Compound	Space group	Functional	Result
cubic GdB2	Fd-3m	DFT-r2SCAN	ΔE_f 0.54 eV/atom
Mg3Cd5	I4/mmm	DFT-r2SCAN	average volume per atom 21.2 A^3/atom
cubic NaLi2As	Fm-3m	DFT-r2SCAN	calculated density 2.84 g/cm³; E_compound − E_competing phases 18 meV per atom; cohesive energy (E_coh) 2.49 eV/atom
AlB2-type ThAl2	-	DFT-r2SCAN	bulk modulus 91 GPa